Calculated properties

- Al(CH3)Cl2 on Ru(0001): detailed balance with unit sticking on RPBE//rev-vdW-DF2 (remark: the same calculation in rev-vdW-DF2 missed its lab check on binding energies; a bond is so stretched that an adsorbate may be little more than its pieces; some starts fell apart, so it may be short-lived) log10(k_des/s⁻¹) at 200 °C 6.8, log10(k_des/s⁻¹) at 300 °C 8.5, log10(k_des/s⁻¹) at 400 °C 9.6
- fluorine interstitial (F_i) in amorphous In2O3, at a site where it rests at charge -1 as a fluoride ion, with F bonded to In at 2.21 Å, In at 2.34 Å, Fermi level at the conduction band minimum, against ½F2: r²SCAN (remark: a learned potential made the glass; not checked against measurements; one site in one model) charged-state formation energy (q = -1) -2.63 eV
- subsurface interstitial O under the Cu(111) surface, the most weakly bound atom of an adsorbed layer of 5.9 O atoms/nm² (3 per cell), with the others left on the surface, most stable site 2.15 to 4.3 Å deep: rev-vdW-DF2 (remark: this method missed its lab check on pure metals; metastable, as a structure with another adatom moved lies lower) ΔE vs. O(ads) 1.51 eV
- amorphous phase of Ti20Si80, melt-quenched, atoms at rest: LDA + Kubo-Greenwood on PBEsol geometries (remark: the same calculation in r2SCAN missed its lab check on glasses; such Si-rich glasses come out far too low; a learned potential made the glass) residual electrical resistivity ρ_res 139 micro-ohm cm
- InGaZnO4 (amorphous, low density, 5.53 g/cm³), O atom (neighbours Ga at 1.89 Å (which has 4 O), Zn at 1.99 Å (4 O), Ga at 2.10 Å (4 O), In at 2.25 Å (5 O); 2.25 Å from the defect) at an O vacancy (charge +1; the missing O was bonded to 1 In, 1 Ga and 2 Zn; nearest metals Ga at 1.8 Å, Zn at 2.0 Å, In at 2.3 Å, Zn at 2.6 Å and Ga at 3.5 Å): HSE06 on r²SCAN geometries (remark: not checked against measurements; a learned potential made the glass; this form is never the stable one in HSE06) Fermi contact coupling A_iso of ¹⁷O -72.2 MHz, principal ¹⁷O HFCC (smallest in magnitude) -64.1 MHz, ¹⁷O hyperfine coupling A_yy (intermediate-magnitude principal value) -64.2 MHz, principal ¹⁷O HFCC (largest in magnitude) -88.2 MHz
- cerium-substituted HfO2 in the antipolar Pbca structure with a dopant cation fraction of 12.5% and plane-by-plane filling of contiguous cation planes normal to the polar cell's b axis, stress-free, Hf28Ce4O64 cell: r²SCAN+rVV10 volume per cation site 33.89 Å³
- gas-phase reaction Sr(dmap)2 + H2O → Sr(OH)(dmap) + Hdmap, dmap: 1-dimethylamino-2-propoxo: CCSD(T)//PBE0-D3(BJ) (remark: not checked against measurements) reaction enthalpy at 298 K 53.8 kJ/mol
- SiCl4 + HI → SiCl3I + HCl (gas-phase protonolysis): ωB97X-D3(BJ) ΔS_r(T = 298 K, P = 1 bar) 11.5 J/(mol K), zero-point energy correction to the reaction enthalpy 1.5 kJ/mol
- ZnEt2 adsorbed on hydroxylated monoclinic ZrO2(-111), with 4.5 bridging OH per nm², coverage 0.75 per nm², intact: ωB97M-V//r²SCAN+rVV10 (remark: not checked against measurements; a bond of the surface opens) E_ad (negative values indicate attraction to the surface) -1.56 eV
- adsorbate-free Mo(110), C atom (in C5H15N2Si; bonded to 3 H and N; C-N 1.47 Å; one of 2 alike) of reacted SiMe2(NMe2)2 (split into C5H15N2Si (on Mo) and CH3 (on Mo)), coverage 0.89 per nm²: RPBE ΔSCF on r²SCAN+rVV10 geometries (remark: its lab check passed, but had no case like this; other products may be lower) BE(C 1s) relative to the Fermi edge with single-line experimental calibration 285.69 eV
- splitting of chemisorbed CHNH2 into adsorbed CNH2 and a hydrogen adatom on Si-terminated CoSi2(111): optB88-vdW//rev-vdW-DF2 (remark: the same calculation in rev-vdW-DF2 missed its lab check) reaction barrier measured from the adsorbed reactant 0.97 eV
- Si(100)-(2×1) with one OH and one H coadsorbed on each dimer in a non-alternating arrangement along the row, C atom (in a molecule with no bond to the surface; bonded to 3 H and O) of intact adsorbed MeOH, coverage 0.85 per nm²: PBEsol ΔSCF on r²SCAN+rVV10 geometries C 1s binding energy (referenced to the vacuum level of the adsorbate-free surface, calibrated to one measured line) 290.78 eV